DFT results

Calculations on hafnium zirconium tantalum oxide (HfZr₂TaO₈) (Amm2) with SevenNet-l3i5 (machine-learned potential) yield a ΔE_f of -3.1 eV/atom.
Calculations on RhCo2Ni (Pmm2) with r²SCAN (remark: doubtful: it includes the strain energy of another functional's geometry) yield a ΔE_f of 0.0 eV/atom.
With PBE+D3(BJ), we obtain for TaMoN₂Cl₂ (P6̄m2) a ΔE_f of -0.3 eV/atom.
With PBE+U, we obtain for Co8InO13 (R-3) a ΔE_f of -1.2 eV/atom.
Calculations on ZrGe₂SiSe₈ (C2/m) with r²SCAN (remark: doubtful: it includes the strain energy of another functional's geometry) yield a ΔE_f of -0.3 eV/atom.
Calculations on Ba₂FeWO₆ double perovskite (Fm3̄m) with DFT-LDA (remark: doubtful: it includes the strain energy of another functional's geometry) yield a ΔE_f of -2.9 eV/atom.
Calculations on Zr₃S₄Se₂ (P3̄m1) with PET-OMat-S (machine-learned potential) (remark: doubtful: it includes the strain energy of another functional's geometry) yield a ΔE_f of -1.5 eV/atom.
With r²SCAN, we obtain for Li2ClBr (P3m1) a ΔE_f of -1.9 eV/atom.
With GGA-PBE, we obtain for BaSrZr2O6 (Amm2) (remark: doubtful: it includes the strain energy of another functional's geometry) a ΔE_f of -3.3 eV/atom.
Calculations on herzenbergite (tin(II) sulfide) with r2SCAN+rVV10 yield a ΔE_f of -0.6 eV/atom. In the lab, it shows a formation enthalpy of -24 kcal/mol (herzenbergite).
Calculations on Ca3Ag3As2P (P-62c) with GGA-PBEsol yield a ΔE_f of -0.8 eV/atom.
With GGA-PBE, we obtain for ZrSiC₂ (P3m1) a ΔE_f of -0.1 eV/atom.
Calculations on rubidium zirconium tungsten chloride (Rb₂ZrWCl₆) (P3̄m1) with optB88-vdW yield a ΔE_f of -1.6 eV/atom.
With GGA-PBEsol, we obtain for MgGdCo₄ intermetallic (F4̄3m) (remark: not the ground state) a ΔE_f of -0.1 eV/atom.
Calculations on beta-H₂CdO₂ with rev-vdW-DF2 yield a ΔE_f of -1.1 eV/atom. Measurements on it find a formation enthalpy of -561 kJ/mol (hexagonal, 298 K).
Calculations on TiSnS₃Se (P3m1) with PET-OMat-S (machine-learned potential) (remark: doubtful: it includes the strain energy of another functional's geometry) yield a ΔE_f of -0.5 eV/atom.